Within r2SCAN+rVV10, a neutral Va_Zn center in Cs2 Se4 Zn3 (space group Ibam) (Zn-rich) is found to have a formation enthalpy of 3.24 eV. A neutral Va_O center in Hf1 Mn1 O3 (space group R3c) (O-rich) was studied in r2SCAN+U, where its formation enthalpy equals 6.65 eV. A neutral O vacancy in PbPr2PdO7 (space group Imma) (O-rich) was studied in r²SCAN, where its formation enthalpy equals 1.84 eV. A neutral Mo vacancy in RuMo2Te4 (space group P-1) (Mo-rich) was studied in r2SCAN+rVV10, where its formation enthalpy equals 2.66 eV. A neutral O vacancy in LiVO3 (space group P21/c) (O-rich) was studied in r2SCAN+U, where its formation enthalpy equals 2.77 eV. Within r²SCAN, a neutral Cd vacancy in CdAl2SiP4 (space group Pmn21) (Cd-rich) is found to have a formation enthalpy of 3.64 eV. Within r²SCAN, a neutral N vacancy in Zr3BN (space group Cmcm) (N-rich) is found to have a formation enthalpy of 4.69 eV. A neutral Va_N center in Ca1 Hf1 N3 Sc1 (space group P3₁12) (N-rich) was studied in r²SCAN, where its formation enthalpy equals 3.33 eV. Within r2SCAN+U, a neutral O vacancy in NiGe(OH)6 (space group P21) (O-rich) is found to have a formation enthalpy of 3.77 eV. A neutral Va_V center in Cl12 Cr2 Rb1 Tl3 V2 (space group Pm) (V-rich) was studied in r²SCAN, where its formation enthalpy equals 1.31 eV. Within r²SCAN, a neutral Va_Mn center in Mn2 Ni1 Pd5 (space group Cmmm) (Mn-rich) is found to have a formation enthalpy of 2.51 eV. Within r²SCAN, a neutral Va_N center in As2 B3 Ba1 N3 Zn2 (space group P321) (N-rich) is found to have a formation enthalpy of 7.44 eV. A neutral Va_O center in LiNiSi₂O₆ clinopyroxene (space group P2₁/c) (O-rich) was studied in r2SCAN+U, where its formation enthalpy equals 0.02 eV. Within PBEsol, a neutral N vacancy in Na5Ca7Co4N12 (space group Pm) (N-rich) is found to have a formation enthalpy of 0.33 eV. Within r²SCAN, a neutral Va_O center in nordenskiöldine (CaSn(BO₃)₂) (O-rich) is found to have a formation enthalpy of 5.52 eV. A neutral Va_Sb center in Bi2 Sb1 Se3 (space group P3̄m1) (Sb-rich) was studied in r2SCAN+rVV10, where its formation enthalpy equals 2.10 eV. Within r2SCAN+U, a neutral Va_O center in K2 Ni2 O7 Si2 (space group P3̄1m) (O-rich) is found to have a formation enthalpy of 6.09 eV. Within r2SCAN+rVV10, a neutral Va_S center in Ge1 Li3 S1 (space group R3̄m) (S-rich) is found to have a formation enthalpy of 5.17 eV. A neutral Cu vacancy in Hf3Pd2CuInSn2 (space group P3m1) (Cu-rich) was studied in r²SCAN, where its formation enthalpy equals 2.02 eV. A neutral Va_Mo center in Mo1 O6 Ta1 Th1 (space group P2₁/c) (Mo-rich) was studied in r2SCAN+U+rVV10, where its formation enthalpy equals 3.95 eV. A neutral Va_O center in 6H-barium ruthenium trioxide (space group P6₃/mmc) (O-rich) was studied in r²SCAN, where its formation enthalpy equals 3.42 eV. A neutral Va_O center in Li1 Mg1 O4 V1 (space group I4̄) (O-rich) was studied in r2SCAN+U, where its formation enthalpy equals 5.38 eV. A neutral Va_Te center in Bi1 Te26 Tm16 (space group C2/m) (Te-rich) was studied in r2SCAN+rVV10, where its formation enthalpy equals 0.33 eV. Within r²SCAN, a neutral Cu vacancy in Ta8CuAu3 (space group Pmmm) (Cu-rich) is found to have a formation enthalpy of 1.60 eV. Within r²SCAN, a neutral Va_K center in K1 Rb1 Si2 (space group I4₁/acd) (K-rich) is found to have a formation enthalpy of 1.44 eV. A neutral Ti vacancy in Ti33Ge2Si13 (space group I422) (Ti-rich) was studied in r²SCAN, where its formation enthalpy equals -0.18 eV. Within r2SCAN+rVV10, a neutral La vacancy in La2IrSi3 (space group P6/mmm) (La-rich) is found to have a formation enthalpy of 5.03 eV. Within r²SCAN, a neutral Va_O center in Al1 B1 Mg1 O4 (space group Pnma) (O-rich) is found to have a formation enthalpy of 6.94 eV. Within r2SCAN+rVV10, a neutral Va_Se center in Al2 Ba6 Se9 (space group I4/m) (Se-rich) is found to have a formation enthalpy of 3.95 eV. A neutral Va_S center in S8 Th1 W6 (space group R3̄) (S-rich) was studied in r²SCAN, where its formation enthalpy equals 3.61 eV. Within r²SCAN, a neutral Va_Fe center in Al2 Fe2 Ru1 Si3 (space group P1̄) (Fe-rich) is found to have a formation enthalpy of 1.81 eV. Within r²SCAN, a neutral Va_N center in Ca1 Li2 N4 Zr2 (space group R3̄m) (N-rich) is found to have a formation enthalpy of 3.78 eV.